Calculations on the (100) face of CuPd<sub>2</sub>Ca<sub>2</sub> [Fdd2, #43] (4.8 Å film) with DFT (PBEsol) yield an E<sub>surf</sub> of 1.17 J m⁻².
Calculations on the (010) face of Ga<sub>5</sub>Co<sub>6</sub>Fe [Cmmm, #65] (12.1 Å film) with HSE06 hybrid DFT (remark: doubtful: it includes the strain energy of another functional's geometry) yield an E<sub>surf</sub> of 1.01 J m⁻².